First-principles data

Compound, Space group, measured, Method, Result
Rb2TiSb2, Ibam, -, r²SCAN+rVV10 shifted to the HSE06 gap, a-axis refractive index at 589 nm 2.61; b-axis refractive index at 589 nm 2.52; real part of the refractive index for E ∥ c at 589 nm 4.21
rhombohedral SrNi2TeO6, "R3, #146", -, r²SCAN+U, V/N 11.8 Å³ per atom
rhombohedral CaPdF6, "R-3m, #166", -, HSE06 hybrid DFT, computed band-gap energy 4.15 eV
Li2CaThCl8, P-1, -, r²SCAN+rVV10, conduction-band density-of-states effective mass 22 mₑ; electron effective density of states (Nc) at 300 K 2.6e+21 cm^-3; energy distance from the lowest conduction band to the next 0.04 eV; effective mass (holes) 7.6 mₑ; density-of-states mass md* for holes 8.3 mₑ; effective density of states at the valence band edge at 300 K 6e+20 cm^-3
trigonal SiC (silicon carbide), "P3m1, #156", "SiC (phase not stated): electronic permittivity 6.7 (approximate), size of the birefringence 0.043 (single crystal, at 589 nm); SiC (α, P63mc): refractive index 2.68", r²SCAN shifted to the HSE06 gap, long-wavelength refractive index 2.50; ε_inf 6.23; optical constant n at 589 nm 2.56; optical anisotropy Δn in the long-wavelength limit 0.032; optical birefringence at 589 nm 0.038; νd 32
cubic TiCoRhGe, "F-43m, #216", -, r2SCAN meta-GGA, first-neighbor distance r(Co–Ge) 2.59 angstrom; first-neighbor distance r(Ti–Co) 2.59 angstrom; first-neighbor distance r(Ti–Rh) 2.59 angstrom
orthorhombic La2GaAl3, "Fmmm, #69", -, r2SCAN meta-GGA, computed band-gap energy 0.00 eV
orthorhombic NiMn2O4 (nickel manganite), "Fdd2, #43", -, r²SCAN+U, E above hull 68 meV per atom; crystallographic density Dx 5.13 g/cc
rhombohedral Sr2GeI6, "R-3m, #166", -, r²SCAN+rVV10, V/N 41.7 Å³ per atom
rhombohedral Ni2ScTaO6, "R3, #146", -, r²SCAN+U, band gap pressure coefficient -2.3 meV/GPa; computed band gap volume deformation potential 0.43 eV; computed change in the smallest direct energy gap per unit volumetric strain 0.19 eV; d ln μ/d ln V of the magnetic moment μ 0.10; bulk modulus 192 GPa
tetragonal ScZrS, "P4/nmm, #129", -, r2SCAN meta-GGA, V/N 20.1 Å³ per atom
orthorhombic MgPtGe2, "Cmcm, #63", -, r2SCAN meta-GGA, per-atom electron population of the occupied Pt(5d) states 9.0; occupied Pt 5d band center relative to the Fermi level -4.51 eV; per-atom electron population of the occupied Ge(4s) states 1.6; occupied Ge 4s band center relative to the Fermi level -8.90 eV; per-atom electron population of the occupied Ge(4p) states 3.0; occupied Ge 4p band center relative to the Fermi level -4.23 eV
hexagonal Sc2Ni3Ru, "P6_3/mmc, #194", -, r2SCAN meta-GGA, ρλ along the worst axis 15.9 ×10⁻¹⁶ Ω m²; current spin polarization 19 %
hexagonal Ba2Sr3Al6, "P-6m2, #187", -, r2SCAN meta-GGA, unscreened plasma frequency 2.23 eV; root-mean-square Fermi velocity 2.92 ×10⁵ m/s; ρ0 × λ 33.2 ×10⁻¹⁶ Ω m²; minimum plasma frequency 2.21 eV; maximum plasma frequency 2.24 eV; ρλ product along the best axis 32.1 ×10⁻¹⁶ Ω m²
orthorhombic Sc2IrPtGa4, "Amm2, #38", -, r2SCAN meta-GGA, CIE 1976 lightness 77; redness (a*) 5; CIELAB b* 4; C* 7
monoclinic Co2VS3, "P2_1/m, #11", -, r²SCAN+rVV10, V/N 16.9 Å³ per atom